| Crystal | Symmetry | System | Theory | Remark | Result |
|---|---|---|---|---|---|
| Na2Cu2TeO6 | C2/m | neutral Na vacancy, 33-atom cell | r²SCAN | - | net spin moment of the cell 1 μB; largest spin moment on one atom 0.677 μB |
| PbCaO2 | Pmma | (100) surface, 4.9 Å film | LAK | doubtful: it includes the strain energy of another functional's geometry | surface energy 0.4 J/m² |